Simulation summary

CsNaF2 (space group R-3m) was studied in PBEsol, where its shear modulus (Hill average) equals 13.94 GPa, its Young's modulus (Hill average) equals 36.17 GPa, its elastic constant C11 equals 44.95 GPa, its elastic constant C12 equals 24.18 GPa and its elastic constant C13 equals 19.13 GPa. luzonite-type Ga3AlAs4 was studied in PBEsol, where its shear modulus (Hill average) equals 41.17 GPa, its Young's modulus (Hill average) equals 103.6 GPa, its energy of mixing from AlAs and GaAs in the F-43m structure equals 2.479 meV/atom, its Poisson's ratio (Hill average) equals 0.258, its Vickers hardness (empirical estimate) equals 6.216 GPa and its longitudinal speed of sound in a polycrystal equals 5.112 km/s. Within GFN1-xTB (tight binding), Ti8C3N (space group C222) is found to have a shear modulus (Hill average) of 72.93 GPa, a Young's modulus (Hill average) of 195.8 GPa, a highest zone-centre vibration of the computed cell of 512.4 cm⁻¹ and an energy of mixing from Ti2N and Ti2C in the I41/amd structure of -9.037 meV/atom. ZrHf3 (space group Imm2) was studied in PET-OMAD-S (machine-learned potential), where its shear modulus (Hill average) equals 42.09 GPa, its Young's modulus (Hill average) equals 110.0 GPa, its highest zone-centre vibration of the computed cell equals 155.0 cm⁻¹, its energy of mixing from Hf and Zr in the P63/mmc structure equals -0.792 meV/atom, its Poisson's ratio (Hill average) equals 0.307 and its longitudinal speed of sound in a polycrystal equals 3.564 km/s.